When AlAs₆Ga₅ in C222 (+2% (001) biaxial strain, out-of-plane dimension fixed) is calculated with PBE, the ⟨d_NN⟩ is 2.524 angstrom, the shortest bond length from Al to its first coordination sphere is 2.517 angstrom and the maximum distance from Al to its first-shell neighbors is 2.517 angstrom.